Computed values

Q: What does GFN1-xTB (tight binding) give for rhombohedral MgPb$_3$Se$_4$ [#166] (ε_[1$\bar{1}$00] = -0.75%, uniaxial)?
A: The E(ε) − E(0) is 0.257 meV per atom and the axial stress under uniaxial loading (tensile positive) is -0.460 GPa.

Q: What does HSE06 give for tetragonal ZrCs$_2$Br$_5$Cl [#107]?
A: The volume per atom is 38 Å³/atom.

Task: estimate the HSEsol+SOC result for monoclinic Sc$_2$Y$_3$SiTe$_5$ [#12] ((010) in-plane biaxial strain of +1.6%).
Answer: DOS near E$_F$ (about ±0.4 eV) 0.269 states/eV per atom

Task: estimate the r2SCAN+rVV10 result for trigonal Al$_5$InN$_5$Sb [#156].
Answer: DOS near E$_F$ (about ±0.4 eV) 0.084 states/eV per atom